Simulation summary

DFT-r2SCAN predicts that Ru2IrZnSi2 (space group P-3m1) has a mean atomic volume of 12.7 Å³/atom.
HSE06, on the structure from r2SCAN gives NbVO4 (space group #109) a high-frequency dielectric constant of 5.73.
r2SCAN+rVV10 predicts that BiSbTe3 (space group #12) has a mass density of 6.88 g cm⁻³, an E_hull (compound itself excluded from the hull) of 10 meV/atom and a cohesive energy (E_coh) of 2.76 eV/atom.
Experiment gives TlPF6 (phase not stated) a density of 4.6 g/cm³ (298 K). r2SCAN+rVV10 predicts that TlPF6 (space group R-3) has a mass density of 5.29 g cm⁻³, an E_hull (compound itself excluded from the hull) of -145 meV/atom and a cohesive energy (E_coh) of 4.11 eV/atom.